Mg2SbN3 (Cmcm); HSE06+D3; atomic volume 12.2 A^3/atom
(21-31) IrMg3O6 surface (R-3); DFT-r2SCAN (remark: may be polar); γ_surf 1.39 J/m2
(210) Co7Fe9 surface (Pm-3m); RPBE; γ_surf 2.35 J/m2
(31-2) HfSc4N5 surface (C2/m); DFT-r2SCAN; γ_surf 1.47 J/m2
Cu8Si (I4/mmm); DFT-r2SCAN; net magnetic moment μ 0.00 μB per atom
Au8Ga (Immm); DFT-r2SCAN; crystallographic density Dx 17.50 g/cm^3; E_hull (compound itself excluded from the hull) 35 meV per atom; atomization energy per atom 3.37 eV/atom; electronic DOS g(EF) 0.29 per eV per atom
Pd13Sn2 (P-1); r²SCAN+rVV10; crystallographic density Dx 11.77 g/cm^3; E_hull (compound itself excluded from the hull) -5 meV per atom; atomization energy per atom 4.62 eV/atom; electronic DOS g(EF) 0.75 per eV per atom
Hf4AlN3 (P63/mmc); DFT-r2SCAN; atomic volume 13.6 A^3/atom
Ga2Co5Mn (I4/mmm); DFT-r2SCAN; largest atom-resolved magnetic moment 3.26 μB; Js 1.31 T; magnitude of the spin polarisation P at the Fermi energy 41 %; energy of the lowest non-ferromagnetic order relative to the ferromagnetic state 5 meV per magnetic atom
Cd7P10 (Fdd2); DFT-HSE06; calculated lowest direct bandgap 1.87 eV
LaRa2AsO6 (Fm-3m); DFT-PBEsol; atomic volume 15.1 A^3/atom
(210) Nb2TiN surface (P4/nmm); DFT-r2SCAN; electron work function 3.60 eV